Mn3V2Ta (space group No. 123), (1 0 1) surface plane, 8.3 Å film
functional: r2SCAN+rVV10
electronic DOS in a window of about ±0.2 eV centered on the Fermi energy: 0.789 states/eV per atom

Mo5WTa6 (space group No. 12)
functional: GGA-PBEsol
electronic DOS in a window of about ±0.4 eV centered on the Fermi energy: 0.738 states/eV per atom

Ga4PAsSb2 (space group No. 25), neutral antisite As on the Ga sublattice (AsGa) (next to 2 P and 2 Sb), 32-atom cell, from the pure elements
functional: vdW-DF2
remark: doubtful: it includes the strain energy of another functional's geometry
E_form: 1.52 eV

AlAu3Pd4 (space group No. 139), neutral antisite Al on the Au sublattice (AlAu) (next to 4 Al and 8 Pd), 32-atom cell
functional: HSE
electronic DOS in a window of about ±0.4 eV centered on the Fermi energy: 0.217 states/eV per atom

Ag2SnSSe2 (space group Cm), Cd substituting for Ag, 1 in 12
functional: N12
remark: doubtful: it includes the strain energy of another functional's geometry
substitution energy: -0.44 eV

Ge2Si3C5 (space group No. 44), 2D form, 2 layers
functional: r²SCAN
remark: doubtful
workfunction: 4.63 eV

cubic perovskite strontium metasilicate, Sn atom occupying a Si lattice site (SnSi), 1 in 8
functional: GGA-PBEsol
substitution energy: 3.46 eV

IrHf6Sb2 (space group No. 157), neutral antisite Ir on the Hf sublattice (IrHf) (14-fold site), 27-atom cell
functional: r²SCAN
electronic DOS in a window of about ±0.4 eV centered on the Fermi energy: 0.604 states/eV per atom